Calculated properties

OFR2 gives neutral V$_{\mathrm{Au}}$ in Pd$_5$Au$_2$Ag in Pbam (cell size N$_{atoms}$ = 32) a density of states N(E) averaged over approximately E$_F$ ± 0.4 eV of 1.108 states/eV per atom.

DFT (LDA) gives In$_{\mathrm{Mg}}$ (14-fold site) in Mg$_2$Au$_4$AgZn in P4/mmm (1 of 8 replaced) a density of states N(E) averaged over approximately E$_F$ ± 0.4 eV of 0.269 states/eV per atom.

HISS+SOC gives HfMoGe in Pnma a density of states N(E) averaged over approximately E$_F$ ± 0.4 eV of 0.285 states/eV per atom.

DFT-PBEsol predicts that TiNb$_2$Ge$_2$ in P4/mbm has a density of states N(E) averaged over approximately E$_F$ ± 0.4 eV of 0.434 states/eV per atom.

r2SCAN+SOC predicts that a neutral H interstitial in Zr3AuC in Cmcm (30-atom cell) has a density of states N(E) averaged over approximately E$_F$ ± 0.4 eV of 0.568 states/eV per atom.

DFT-HSE06 gives Co substituting for Pd in Y4Pd2Ag in R-3m (1 in 8) a density of states N(E) averaged over approximately E$_F$ ± 0.4 eV of 0.650 states/eV per atom.

DFT-PBEsol predicts that Ta5NbRh2 in P-4m2 has a density of states N(E) averaged over approximately E$_F$ ± 0.4 eV of 0.711 states/eV per atom.

HSE03 gives Sn substituting for Bi (site 1 of 2) in AuBi2As in R3m (25% Sn) a density of states N(E) averaged over approximately E$_F$ ± 0.4 eV of 0.392 states/eV per atom.

r2SCAN+SOC gives Pd$_7$SnGe$_2$ in Fmmm a density of states N(E) averaged over approximately E$_F$ ± 0.4 eV of 0.323 states/eV per atom.

DFT-PBEsol gives Cu6Pd2Sn3 in C2/m a density of states N(E) averaged over approximately E$_F$ ± 0.4 eV of 0.294 states/eV per atom and an alloy formation enthalpy from the C2/m parent compounds Pd$_8$Sn$_3$ and Cu$_8$Sn$_3$ of -38.46 meV/atom.

r2SCAN+SOC predicts that S$_{\mathrm{N}}$ in Hf$_3$Zn$_3$N in Fd-3m (1 of 4 replaced) has a density of states N(E) averaged over approximately E$_F$ ± 0.4 eV of 0.534 states/eV per atom.

DFT-r2SCAN gives Nb$_3$Mo$_2$Co in P4/mmm a density of states N(E) averaged over approximately E$_F$ ± 0.4 eV of 0.851 states/eV per atom.

DFT-r2SCAN gives Hf$_{\mathrm{La}}$ (site 1 of 2) in MgLa$_3$In$_{12}$ in P4/mmm (1 of 6 replaced) a density of states N(E) averaged over approximately E$_F$ ± 0.4 eV of 0.437 states/eV per atom.

TM predicts that MnFe$_6$Co$_7$ in P2/m has a density of states N(E) averaged over approximately E$_F$ ± 0.4 eV of 0.808 states/eV per atom, a near-E$_F$ spin polarization of -36.48 % and a maximum local spin moment of 2.572 μB.

HISS gives Ni2Cu5 in Immm a density of states N(E) averaged over approximately E$_F$ ± 0.4 eV of 0.279 states/eV per atom.

TM gives neutral V$_{\mathrm{Mg}}$ in MgRuO$_4$ in Pnc2 (cell size N$_{atoms}$ = 24) a density of states N(E) averaged over approximately E$_F$ ± 0.4 eV of 0.429 states/eV per atom.